Calculated properties

Compound, Functional, Remark, Result
P42/nmc HfO2(001) on P63/mmc Na3As(0001), r²SCAN+rVV10 with HSE06 band edges, -, VBO (HfO₂ relative to Na₃As) -4.78 eV; CBO (HfO₂ relative to Na₃As) 0.81 eV
tetragonal iron trigallide (111) deposited on hexagonal boron nitride (0001), r²SCAN+rVV10 with HSE06 band edges, -, VBO (FeGa₃ relative to BN) 2.29 eV; CBO (FeGa₃ relative to BN) -2.30 eV
R-3 La4Ti3O12(0001) on P63/mmc InGaO3(0001), r²SCAN+rVV10, -, W_sep 0.92 J/m2; shortest interfacial contact distance 1.93 Å; interface dipole (ID) -1.18 eV
thallium(0001)/gallium nitride (112̄0) (wurtzite structure) interface, r²SCAN+rVV10, this method failed its lab check, "W_sep 0.85 J/m2; effective work of adhesion min(W_sep, 2γ_metal) 0.85 J/m2; Young's contact angle 35 °"
cubic strontium fluoride (111) deposited on hexagonal ruthenium(0001), r²SCAN+rVV10, this method missed its lab check, film electronic permittivity (out-of-plane) 2.18
"a-HfO₂ with a largely disordered Au₃Lu overlayer, interfacial oxygen 4.5 nm⁻²", r²SCAN with HSE06 band edges, a learned potential made the glass; doubtful, hole Schottky barrier 3.367 eV
amorphous Si0.8Sr0.2O1.8 on GaN, r²SCAN with hybrid band edges, a learned potential made the glass, valence band offset (hole barrier) 1.838 eV
trigonal hafnium diselenide (0001) deposited on rhombohedral gallium oxide (0001), r²SCAN+rVV10 with HSE06 band edges, -, VBO (HfSe₂ relative to Ga₂O₃) 1.41 eV; CBO (HfSe₂ relative to Ga₂O₃) -2.23 eV